Computed values

DD-PBE0 on HSE06 geometries predicts that Al<sub>Zr</sub>–Ga<sub>Zr</sub> in monoclinic zirconium(IV) oxide (P2<sub>1</sub>/c) (charge -1, spin 1/2, about C1 symmetry, nucleus: Zr with 7 O at 2.03 to 2.29 Å, 2.23 Å from the atom with the most spin) (remark: this charge is never the stable one; the isotropic part lacks core polarization) has a ⁹¹Zr anisotropic hyperfine coupling constant b (A∥ = a + 2b) of -0.62 MHz. r²SCAN on HSE06 geometries gives the Ag<sub>Hf</sub> defect in hafnium zirconate (Pc) (polar orthorhombic phase, Hf and Zr in alternate (001) planes, charge 0, spin 1/2, about C1 symmetry, nucleus: Zr with 7 O at 2.02 to 2.27 Å, 2.1 Å from the atom with the most spin) (remark: hardly checked against measurements for such a metal; the isotropic part lacks core polarization; in a test radical the isotropic part was over 25% off the all-electron value) a ⁹¹Zr anisotropic hyperfine coupling constant b (A∥ = a + 2b) of -0.32 MHz.